Task: estimate the r2SCAN meta-GGA result for tetragonal ScTaGe (P4/nmm) (no spin).
Answer: E$_f$ -0.66 eV/atom